{"formula": "Sr2CaSnO", "sg": "P4/mmm", "xc": "HSE06", "remark": "doubtful: the cell and its end members may not have kept one structure", "mixing energy relative to Ca3SnO and Sr3SnO in the Pm-3m structure [meV per atom]": 21.77}